When Na3Ga3W2O12 [Ia-3d, cubic] is calculated with r²SCAN, the shear modulus μ is 61 GPa and the tensile modulus is 154 GPa.
When ScSbO3 [Pnma, orthorhombic] is calculated with DD-r2SCANH with spin-orbit coupling, the calculated VBM–CBM gap is 3.75 eV.
We ran r2SCAN+rVV10 on Ca2SeS [P6_3/mmc, hexagonal] and found that its cell volume per atom is 24.4 Å³/atom.
We ran r2SCAN+rVV10 on MnNb7S16 [Pmma, orthorhombic] and found that its magnetization M is 0.13 μB per atom.